* trigonal AsH<sub>2</sub>O<sub>6</sub>PZr in P3m1, #156: MACE-MPA-0+D3(BJ) (machine-learned potential) volume per atom 13.0 Å³ per atom
* ScCu4ZnAl2 in P4/mmm: GGA-PBEsol volume per atom 13.7 Å³ per atom